Simulation summary

Task: estimate the r²SCAN result for Ir3Ga/a-HfSiO4 (remark: a learned potential made the glass).
Answer: Φ_m of the separated electrode 4.63 eV and unrelaxed W_ad 0.855 J/m²

Task: estimate the r²SCAN result for CdNb/a-Al2O3 (remark: a learned potential made the glass).
Answer: Φ_m of the separated electrode 3.87 eV and unrelaxed W_ad 0.635 J/m²